DFT results

tetragonal La5SbS4 (I4/mmm); r2SCAN+rVV10; zz component of the Sb electric-field-gradient tensor in its principal axis system: 4.45 ×10²¹ V/m²; EFG asymmetry (Sb): 0.00; magnitude of e²qQ/h at the Sb site: 58.5 MHz; Sb NQR frequency ν_NQR (highest line): 17.5 MHz
hexagonal Al3CuRh2Hf3 (P-62m); r²SCAN; zz component of the Hf electric-field-gradient tensor in its principal axis system: 16.4 ×10²¹ V/m²; EFG asymmetry (Hf): 0.05; magnitude of e²qQ/h at the Hf site: 1340 MHz; Hf NQR frequency ν_NQR (highest line): 287 MHz; zz component of the Rh electric-field-gradient tensor in its principal axis system: 15.5 ×10²¹ V/m²; EFG asymmetry (Rh): 0.00
NiCr15O24 (R3); r2SCAN+U; zz component of the Ni electric-field-gradient tensor in its principal axis system: -0.09 ×10²¹ V/m²; EFG asymmetry (Ni): 0.00; magnitude of e²qQ/h at the Ni site: 0.351 MHz; Ni NQR frequency ν_NQR (highest line): 0.175 MHz
orthorhombic Hf2CaN3 (Immm); r²SCAN; zz component of the Ca electric-field-gradient tensor in its principal axis system: -1.32 ×10²¹ V/m²; EFG asymmetry (Ca): 0.76; magnitude of e²qQ/h at the Ca site: 1.30 MHz; Ca NQR frequency ν_NQR (highest line): 0.261 MHz; zz component of the Hf electric-field-gradient tensor in its principal axis system: 17.5 ×10²¹ V/m²; EFG asymmetry (Hf): 0.38